Simulation summary

Q: What does a dielectric-dependent hybrid + spin-orbit coupling give for SrSn0.5Ti0.5O3/KTa0.75Nb0.25O3 on SrSn0.5Ti0.5O3(001)?
A: The VBM of SrSn0.5Ti0.5O3 relative to KTa0.75Nb0.25O3 is -0.270 eV, the calculated bandgap of SrSn0.5Ti0.5O3 is 5.251 eV and the calculated bandgap of KTa0.75Nb0.25O3 is 3.466 eV.

Task: estimate the HSE06 + spin-orbit coupling result for an AlxGa1−xN (x = 0.0625)/In0.25Al0.3125Ga0.4375N heterostructure grown on GaN(0001) (remark: this method failed a lab check: barrier for holes).
Answer: VBM of Al0.0625Ga0.9375N relative to In0.25Al0.3125Ga0.4375N -0.051 eV